* amorphous InGaZnO₄, Ga atom (bonded to 4 O at 1.83 to 1.92 Å), no defects, quench #2: LAK on r2SCAN geometries (remark: such values missed their lab check; a learned potential made the glass) quadrupole coupling C_Q of ⁷¹Ga 28.5 MHz
* a-GaZnO (Ga:Zn = 5:1), Ga atom (bonded to 4 O; 3.45 Å from the defect) at an O vacancy (charge +2; the missing O was bonded to 3 Ga and 1 Zn; nearest metals Ga at 1.9 Å, Zn at 2.4 Å, Ga at 2.4 Å, Ga at 2.5 Å and Ga at 3.2 Å): DFT-r2SCAN (remark: such values missed their lab check; a learned potential made the glass) quadrupole coupling C_Q of ⁷¹Ga 13.3 MHz, field-gradient asymmetry η 0.71
* amorphous Ga₂O₃, Ga atom (bonded to 4 O; to 5 O without the defect; 1.93 Å from the defect) at an O vacancy (charge 0; the missing O was bonded to 3 Ga; nearest metals Ga at 1.3 Å, Ga at 1.8 Å, Ga at 1.9 Å, Ga at 3.2 Å and Ga at 3.4 Å): LAK on r2SCAN geometries (remark: such values missed their lab check; a learned potential made the glass; includes a lasting rearrangement of the glass) quadrupole coupling C_Q of ⁷¹Ga 40.2 MHz
* non-crystalline In–Ga–Zn oxide with [In]:[Ga]:[Zn] = 1:2:1, Ga atom (bonded to 4 O; to 5 O without the defect; 2.17 Å from the defect) at an O vacancy holding one H (charge +1; as H on metal; the missing O was bonded to 1 In and 2 Ga; nearest metals Ga at 1.8 Å, In at 1.9 Å, Ga at 2.2 Å, Ga at 3.6 Å and Ga at 3.7 Å): HSE06 on r2SCAN geometries (remark: such values missed their lab check; a learned potential made the glass; includes a lasting rearrangement of the glass) quadrupole coupling C_Q of ⁷¹Ga -15.1 MHz